Calculated properties

| formula | space group | system | method | remark | ρ₀λ product along a (constant mean free path approximation) [×10⁻¹⁶ Ω m²] | ρ₀λ product along b (constant mean free path approximation) [×10⁻¹⁶ Ω m²] | product of bulk resistivity and electron mean free path for current along c, with constant mean free path [×10⁻¹⁶ Ω m²] | constant-mean-free-path ρλ (harmonic mean over the three principal axes) [×10⁻¹⁶ Ω m²] |
|---|---|---|---|---|---|---|---|---|
| orthorhombic Lu7Te | Cmcm, no. 63 | r2SCAN-optimized geometry with lattice parameters a < b < c | r2SCAN meta-GGA | a lower, magnetic state may exist | 13.1 | 61.6 | 64.2 | 27.7 |